Simulation summary

At the r2SCAN level, a Ga atom (bonded to 4 O; 3.13 Å from the defect) at interstitial H (charge -1; as a hydroxyl; nearest metals Ga at 2.6 Å, Ga at 2.7 Å, Ga at 2.8 Å, Ga at 2.9 Å and Ga at 3.0 Å) in In-Ga-O in the amorphous phase (In:Ga at. ratio 1:5) (remark: such values missed their lab check; a learned potential made the glass; metals trap two of the electrons, and in HSE06 such forms are almost never as stable as charge +1; includes a lasting rearrangement of the glass) shows a C_Q(⁷¹Ga) of 15.3 MHz and an electric field gradient asymmetry parameter of 0.76.

At the r2SCAN with semicore states level, a Ga atom (bonded to 4 O at 1.82 to 1.93 Å) in Ga-Zn-O in the amorphous phase (Ga:Zn at. ratio 2:1) (sample 6, generated by quenching, no defect introduced) (remark: such values missed their lab check; a learned potential made the glass) shows a C_Q(⁷¹Ga) of -22.7 MHz.

According to LAK on r2SCAN geometries, a Ga atom (with a share of the trapped electrons; neighbours O at 1.90, 1.92 and 1.93 Å; nearest metal Ga at 2.42 Å; 1.56 Å from the defect) at an O vacancy with one H 2.1 Å away (charge -1; as H on metal; the missing O was bonded to 3 Ga; the metals nearest to the vacant site are Ga at 1.4 Å, Ga at 1.6 Å, Ga at 2.2 Å, Ga at 3.2 Å and Ga at 3.6 Å) in amorphous Ga2O3 (remark: such values missed their lab check; a learned potential made the glass; metals trap two of the electrons) has a C_Q(⁷¹Ga) of 34.1 MHz and an electric field gradient asymmetry parameter of 0.74.

According to LAK on r2SCAN geometries, a Ga atom (bonded to 5 O; 2.73 Å from the defect) at interstitial H (charge -1; as H on metal; nearest metals Ga at 1.6 Å, Ga at 2.7 Å, Ga at 3.2 Å, Ga at 3.2 Å and Zn at 3.4 Å) in Ga-Zn-O in the amorphous phase (Ga:Zn at. ratio 5:1) (remark: such values missed their lab check; a learned potential made the glass; usually not the lowest form at this charge; includes a lasting rearrangement of the glass) has a C_Q(⁷¹Ga) of -24.2 MHz.

At the HSE06 on r2SCAN geometries level, a Ga atom (bonded to 5 O; 3.14 Å from the defect) at interstitial H (charge -1; as H on metal; nearest metals Zn at 1.8 Å, In at 1.9 Å, Ga at 2.9 Å, Zn at 2.9 Å and In at 3.1 Å) in amorphous InGaZnO_x (In/Ga/Zn molar ratio 1/4/1) (remark: such values missed their lab check; a learned potential made the glass; usually not the lowest form at this charge) shows a C_Q(⁷¹Ga) of 13.4 MHz.